First-principles data

r2SCAN+rVV10 run on GeSe₂ (amorphous), reaction Se-Se + HBr → Se-Br + H-Se of one molecule with one Se-Se bond, at one 2.36 Å bond picked as typical, with the attacked Se bonded to 1 Ge and 1 Se, and the leaving Se to 1 Se and 1 Ge at an angle of 101° to the bond, in the product (remark: a learned potential made the glass) finished: QTAIM charge of the attacked Se center = -0.07 e, q_Bader(leaving Se) = -0.20 e, Bader charge of the bromine from the molecule = -0.23 e, transferred-H Bader charge = -0.02 e